Calculated properties

[MS-B86bl] coesite (SiO2), Ir(Si) (site 2 of 2), 1 in 8 (remark: doubtful: it includes the strain energy of another functional's geometry): substitution energy = 10.5 eV
[PBEsol] Hf3CuGa3 in C2/m, Zr substituting for Hf (9-fold site), 1 in 18: substitution energy = -0.2 eV
[HSE06] AuIn2 in Fm-3m, Sr substituting for In, 1 in 16: substitution energy = -0.4 eV
[PBEsol] LuAG (Lu3Al5O12), Y(Lu), 1 in 12: substitution energy = -0.2 eV
[MS-B86bl] FeAl3Si2 in Pbcn, Mn substituting for Fe, 1 in 4: substitution energy = 0.4 eV
[PBEsol] Y2Si2O7 in P21/m, Ti(Y), 1 in 8: substitution energy = 3.5 eV
[PBEsol+D3(BJ)] NaBaAgSnSe4 in I-4, Sr(Na), 1 in 4 (remark: doubtful: it includes the strain energy of another functional's geometry): substitution energy = -1.1 eV
[r2SCAN] Sc6RuP2 in P31m, Ti(Sc) (11-fold site), 1 in 18: substitution energy = 0.5 eV
[r2SCAN] NbNi2Si2 in I4/mmm, Al(Ni), 1 in 10: substitution energy = 1.0 eV
[r2SCAN] AgGaTe2 in I-42d, In substituting for Ag, 1 in 8: substitution energy = 1.3 eV
[MACE-MPA-0 (machine-learned potential)] Y2CoAl in P4/mmm, Ge(Al), 1 in 8: substitution energy = -0.6 eV
[PET-MAD-S 1.6 (machine-learned potential)] half-Heusler ZrRuSb, Si(Sb), 1 in 8: substitution energy = 1.0 eV
[PBEsol] CV2 in P-3m1, F(C), 1 in 9: substitution energy = -0.1 eV
[BEEF-vdW] Cs3PtO4 in I4/mmm, F(O), 1 in 16 (remark: doubtful: it includes the strain energy of another functional's geometry): substitution energy = -2.7 eV
[r2SCAN] MoSi2-type Ti2Pd in I4/mmm, Pt(Ti), 1 in 18: substitution energy = -0.5 eV
[HSE06] Zr2AgSe4 in I41/amd, W(Zr), 1 in 8: substitution energy = 3.1 eV